- KTl5In6Se12 in P4/nbm, (110) surface: r2SCAN+rVV10 γ_surf 0.38 J m⁻²
- Ni7AlP in Pmmm, (101) surface, no spin: DFT (LDA) γ_surf 2.50 J m⁻²